Simulation summary

Compound & Space group & System & Method & Result \\
\hline
orthorhombic ZrTi₂Bi & Cmcm & - & r2SCAN meta-GGA & net magnetic moment μ 0.00 μB per atom \\
tetragonal ZrSe & P4/nmm & - & r2SCAN meta-GGA & D_calc 6.75 g cm⁻³; decomposition energy ΔEd (compound minus competing phases) 157 meV atom⁻¹; cohesion energy 5.51 eV atom⁻¹; density of states at the Fermi level 0.65 per eV per atom \\
Ti₅Si₂C₃ MAX phase & - & neutral vacancy on the Si sublattice, Si-rich & r2SCAN meta-GGA & defect formation energy 2.05 eV \\
defect chalcopyrite zinc gallium telluride & - & (103) surface plane & r2SCAN meta-GGA & surface formation energy 0.40 J/m2 \\
monoclinic CuBeGaSe₃ & Cm & - & r2SCAN meta-GGA & E_form -0.67 eV atom⁻¹ \\
stannite copper zinc germanium selenide & - & - & the study of doping limits (r²SCAN+rVV10, against HSE06's band edges) & n-type doping limit below the CBM 0.36 eV; Fermi-level limit for hole doping, measured upward from the top of the valence band 0.03 eV; lower of the two doping limits, each measured into the gap from its band edge 0.03 eV \\
monoclinic Ag₂CdSnSeS₃ & Cm & Cr dopant on an Ag site & the study of a defect (r²SCAN+rVV10, along one configuration coordinate) & full width at half height of the defect luminescence band at room temperature 0.23 eV; Huang-Rhys factor of the defect 7.4 \\
rhombohedral Sc₈C₃OS₄ & R3̄m & - & r²SCAN+rVV10 & net magnetic moment μ 0.00 μB per atom \\